Calculated properties

r²SCAN on r²SCAN+rVV10 geometries predicts that the adsorbed product of the step O-HfCl3* + H2O2 → O-HfCl2(OOH)* + HCl (earlier: HfCl4 binds at O-H and loses Cl as HCl) on silanol-terminated SiO$_{2}$ (α-cristobalite, (101) face) with 4.9 single ≡Si–OH sites per nm² (coverage 0.61 × 10¹⁴ cm⁻²) (remark: the product may have lower forms) has a change in the vacuum energy level from the adsorbate-free to the adsorbate-covered surface of 0.01 eV.